Simulation summary

Formula  Symmetry  Theory  Result
Na₄HgP₂  R3̄m, no. 166  HSE  calculated least direct gap 1.82 eV; calculated band gap with spin-orbit coupling 1.54 eV; calculated least direct gap with spin-orbit coupling 1.81 eV
La₂RhPt₃Zn₄  P4̄m2, no. 115  r²SCAN  elastic constant (C11) 147 GPa; elastic constant (C12) 86.9 GPa; elastic constant (C13) 111 GPa; elastic constant (C33) 158 GPa; elastic constant (C44) 16.5 GPa; elastic constant (C66) 23.2 GPa